PBEsol run on cubic V3Al (Pm-3n, No. 223) finished: density = 5.56 g/cm³, energy above competing phases = 24 meV/atom, states at Fermi level = 2.11 per eV per atom
HSE06, with r2SCAN's spin-orbit correction run on tetragonal HgZnS2 (I-42d, No. 122), light: 638, lifetime: 1, gap: HSE06, bands: semilocal finished: theoretical band gap in the cell = 1.65 eV